With r2SCAN+rVV10, we obtain for YZn3C2 (yttrium zinc carbide) [P6/mmm, no. 191] a heat of formation of 0.56 eV atom⁻¹. With PBEsol, we obtain for NbPF [Cmmm, no. 65] a mean atomic volume of 15.9 A^3/atom. With LDA, we obtain for BiSbSe3 [R3m] (-0.5% uniaxial strain along [11-20]) a strain-induced change in total energy of 0.161 meV per atom and a uniaxial stress (tension positive) of -0.375 GPa. Calculations on SnW2MoS8 (tin tungsten molybdenum sulfide) [P3m1, no. 156] (under uniaxial strain of -3% in the [11-20] direction, other dimensions fixed) with PBE+D3(BJ) yield an electronic density of states near the Fermi level (within about 0.4 eV) of 0.101 states/eV per atom, a strain-induced change in total energy of 11.58 meV per atom and a uniaxial stress (tension positive) of -6.600 GPa.